DFT results

r2SCAN run on Al₂DyGe₂ in No. 164, interstitial O (Oᵢ) (remark: 4f moments left out) finished: O binding energy (one added atom) = 3.37 eV, volume occupied by a single inserted O atom = 12.4 Å³, change in total cell magnetisation on addition of one oxygen atom = 0.00 μB